Sr2Cu2CoO2S2 (No. 139) was studied in HSEsol (remark: the magnetic order is undecided), where its net magnetic moment equals 0.0 μB/atom.
Within r²SCAN+rVV10, Cs2PbBr4 (No. 139) is found to have a net magnetic moment of 0.0 μB/atom.
Fe15GaGe4 (No. 166) was studied in r²SCAN, where its net magnetic moment equals 1.8 μB/atom.
fergusonite YNbO4 was studied in r²SCAN, where its net magnetic moment equals 0.0 μB/atom.